Q: What does DFT (r2SCAN) give for Ga5IrRu4 (P4/mmm)?
A: The mean interband ε2 from 800 to 2500 nm is 9.8.

Q: What does DFT (r2SCAN) give for ZnZr6C4 (Cmcm)?
A: The mean interband ε2 from 800 to 2500 nm is 27.

Task: estimate the DFT (r2SCAN) result for Zn3Sc2La (P4/mmm).
Answer: mean interband ε2 from 800 to 2500 nm 28

Task: estimate the DFT (r2SCAN) result for Fe4VTa5 (P4/mmm).
Answer: mean interband ε2 from 800 to 2500 nm 44

Task: estimate the DFT (r2SCAN) result for Ta3B2P (P63/mmc).
Answer: mean interband ε2 from 800 to 2500 nm 37

Q: What does DFT (r2SCAN) give for Au5Ag4Pt2 (C2/m)?
A: The mean interband ε2 from 800 to 2500 nm is 34.

Q: What does DFT (r2SCAN) give for CaYGa2 (P4/mmm)?
A: The mean interband ε2 from 800 to 2500 nm is 20.

Q: What does DFT (r2SCAN) give for Mg4SrGe2 (P42/mnm)?
A: The mean interband ε2 from 800 to 2500 nm is 23.

Q: What does DFT (r2SCAN) give for GaWNb14 (P4/mmm)?
A: The mean interband ε2 from 800 to 2500 nm is 57.

Q: What does DFT (r2SCAN) give for Au2LaAs2 (I4/mmm)?
A: The mean interband ε2 from 800 to 2500 nm is 22.

Q: What does DFT (r2SCAN) give for Ru2Ta (Cmmm)?
A: The mean interband ε2 from 800 to 2500 nm is 39.

Task: estimate the DFT (r2SCAN) result for Rh6Zn5Sb (Immm).
Answer: mean interband ε2 from 800 to 2500 nm 19